Calculated properties

According to LAK on r2SCAN geometries, an O atom (bonded to 1 Ga and 3 Zn; 2.82 Å from the defect) at interstitial H (charge +1; as a hydroxyl; nearest metals Ga at 2.4 Å, Ga at 2.6 Å, Zn at 2.6 Å, Zn at 2.9 Å and Ga at 3.0 Å) in low-density amorphous InGaZnO<sub>4</sub> (5.53 g/cm³) (remark: such values missed their lab check; a learned potential made the glass) has a ¹⁷O quadrupole coupling constant (C_Q) of -2.62 MHz.